Simulation summary

According to PET-OMAD-S+D3(BJ) (machine-learned potential), S3 Se1 Sn1 Ti1 (space group P3m1) (remark: without LO-TO splitting) has a top zone-centre optical mode of 351 1/cm.

At the DFT-PBEsol level, Ba1 K1 Nb1 O6 Zr1 (space group F-43m) ((001) biaxial strain, ε = +1.6%) (remark: without LO-TO splitting) shows a top zone-centre optical mode of 811 1/cm.

According to CHGNet 0.3.0 (machine-learned potential), Hf1 Mo1 O8 Zr2 (space group Pmm2) (remark: without LO-TO splitting) has a top zone-centre optical mode of 590 1/cm.

At the DFT-PBE level, Sc3NbN4 (space group Pm-3m) (remark: without LO-TO splitting) shows a top zone-centre optical mode of 523 1/cm.